{"formula": "Hf₂PtAu", "sg": "P2₁/m", "xc": "HSE", "remark": "doubtful: it includes the strain energy of another functional's geometry", "formation energy per atom [eV per atom]": -0.90}
{"formula": "Nb₈Ir", "sg": "I4/mmm", "xc": "GGA-PBEsol", "formation energy per atom [eV per atom]": -0.19}
{"formula": "CaYCuTe₃", "sg": "P2₁/m", "xc": "r2SCAN+rVV10+SOC", "remark": "doubtful: it includes the strain energy of another functional's geometry", "formation energy per atom [eV per atom]": -1.34}
{"formula": "Ti2RuAu", "sg": "P4/mmm", "xc": "r2SCAN+SOC", "formation energy per atom [eV per atom]": -0.58}
{"formula": "La₅Ir₂Zn₅", "sg": "C2/m", "xc": "GGA-PBEsol", "formation energy per atom [eV per atom]": -0.39}
{"formula": "FePdNi3", "sg": "P-1", "xc": "GGA-PBEsol", "formation energy per atom [eV per atom]": -0.02}
{"formula": "CrIr₂Zn", "sg": "P4/mmm", "xc": "vdW-DF-cx", "remark": "doubtful: it includes the strain energy of another functional's geometry", "formation energy per atom [eV per atom]": -0.24}
{"formula": "La₅Nb₂O₁₂", "sg": "C2/m", "xc": "GGA-PBEsol", "formation energy per atom [eV per atom]": -3.36}